a Si vacancy near the interface of SiO2 on 4H-SiC(11-20), 2.2 Å into the 4H-SiC from interface 2, at a site bonded to 4 C | hybrid DFT (HSE06) (remark: one site in one model; the defect moves or rebonds away from this site; includes a wider rearrangement of the stack; this method missed its lab check) | defect level (+1/-1) above EV of a-SiO2: 4.42 eV | CTL (+1/-1) depth below the a-SiO2 CBM: 3.05 eV
V_O near the SiO2/Si0.75Ge0.25(110) interface, Si0.75Ge0.25 strained to Si, z = 0.6 Å into a-SiO2 (z = 0 at interface 2), bonding neighbors: 2 Si | hybrid DFT (HSE06) (remark: one site in one model; one charge is only metastable; not converged with the cell's size; this method missed its lab check) | defect level (+2/0) above EV of a-SiO2: 2.36 eV | CTL (+2/0) depth below the a-SiO2 CBM: 5.11 eV